According to PET-OMAD-S (machine-learned potential), MgHf2C (R-3m) has a lowest optical phonon at the zone centre (negative if imaginary) of 131.2 cm⁻¹.